Simulation summary

Compound; System; Method; Remark; Lower limit of log10 of the uptake-rate ratio Cu(111)/SiOCH at 150 °C; Lower limit of log10 of the uptake-rate ratio Cu(111)/SiOCH at 250 °C; Lower limit of log10 of the uptake-rate ratio Cu(111)/SiOCH at 350 °C; Upper limit of log10 of the uptake rate on Cu(111) over that on SiOCH at 150 °C; Upper limit of log10 of the uptake rate on Cu(111) over that on SiOCH at 250 °C; Upper limit of log10 of the uptake rate on Cu(111) over that on SiOCH at 350 °C
clean Cu(111) vs. methylated amorphous SiO2 as a proxy for SiOCH, with Si-CH3 and OH densities of 2.8 and 1.4 nm⁻²; "initial uptake of bis(ethylcyclopentadienyl)ruthenium after the inhibitor tris(dimethylamino)(methyl)silane (100 Pa; a full layer wherever it stays), 10 Pa precursor partial pressure"; transition-state theory on rev-vdW-DF2//r2SCAN+rVV10 (no better than guessing on published processes); "this method missed its lab check on sticking probabilities; first steps on ideal surfaces, not a film's selectivity; one patch of a glass that a learned potential made; the limits are for a further step that takes 1 s or no time; the slab may have a lower form; this approach missed its lab check on selectivity; uptake on Cu(111) may be too high"; 22.1; 17.0; 13.6; 24.3; 18.7; 15.1